DFT results

The band of the antisymmetric C-H stretch of CH2 bonded to C and Si (mixed with the antisymmetric C-H stretch of CH2 bonded to two C; one mode per cell) at the reacting site after the step Si-H* + Si(nPr)(OMe)3 → Si-Si(nPr)(OMe)2* + MeOH on 2×1-reconstructed (100) face of silicon with one hydrogen atom chemisorbed on every dimer atom (cell area 1.2 nm²) was studied in r2SCAN+rVV10 (remark: the product may have lower forms), where its harmonic wavenumber equals 3043 cm^-1, its anharmonicity-corrected wavenumber (Morse model) equals 2913 cm^-1 and its harmonic frequency with H replaced by D equals 2251 cm^-1.